First-principles data

At the DFT (PBEsol) level, ordered Cs₀.₇₅Rb₀.₂₅AsO₂ in Pm, No. 6 shows an energy of mixing ΔE_mix (reference states: RbAsO₂ and CsAsO₂, both in space group Pbcm) of 2.913 meV atom⁻¹.
According to SCAN, ordered Cs₀.₅Rb₀.₅AsO₂ in Pmc2₁, No. 26 (remark: doubtful: it includes the strain energy of another functional's geometry) has an energy of mixing ΔE_mix (reference states: RbAsO₂ and CsAsO₂, both in space group Pbcm) of 6.604 meV atom⁻¹.